First-principles data

crystal & symmetry & case & functional & result \\
\hline
CoPt3 & Pm-3m & double counting: fixed, kelvin: 600 & PBEsol+DMFT at 600 K with a fixed double counting & magnetic ions' share of the states at the poorer edge of the gap by DMFT, taken as 0 if there is no gap or a wide band sets it 0.0 %; mean lasting moment of the Co atoms by DMFT 1.7 μB \\
RuNbO4 & I41md & double counting: following, kelvin: 600 & PBEsol+DMFT at 600 K & magnetic ions' share of the states at the poorer edge of the gap by DMFT, taken as 0 if there is no gap or a wide band sets it 0.0 % \\
BaVO₃ & P6₃/mmc & double counting: following, kelvin: 600 & PBEsol+DMFT at 600 K & magnetic ions' share of the states at the poorer edge of the gap by DMFT, taken as 0 if there is no gap or a wide band sets it 0.0 % \\
Sr₃CrIr₂O₉ & P4/mmm & double counting: following, kelvin: 600 & PBEsol+DMFT at 600 K & magnetic ions' share of the states at the poorer edge of the gap by DMFT, taken as 0 if there is no gap or a wide band sets it 0.0 % \\
ThMn₂Ge₂ & I4/mmm & double counting: fixed, kelvin: 600 & PBEsol+DMFT at 600 K with a fixed double counting & magnetic ions' share of the states at the poorer edge of the gap by DMFT, taken as 0 if there is no gap or a wide band sets it 0.0 % \\
Tl₂MnSe₄ & I4̄2d & double counting: following, kelvin: 600 & PBEsol+DMFT at 600 K & magnetic ions' share of the states at the poorer edge of the gap by DMFT, taken as 0 if there is no gap or a wide band sets it 4 % \\
LiFeAs & P6̄2m & double counting: fixed, kelvin: 600 & PBEsol+DMFT at 600 K with a fixed double counting & magnetic ions' share of the states at the poorer edge of the gap by DMFT, taken as 0 if there is no gap or a wide band sets it 0.0 % \\
paramontroseite VO₂ & Pnma & double counting: following, kelvin: 300 & PBEsol+DMFT at 300 K & magnetic ions' share of the states at the poorer edge of the gap by DMFT, taken as 0 if there is no gap or a wide band sets it 0.0 % \\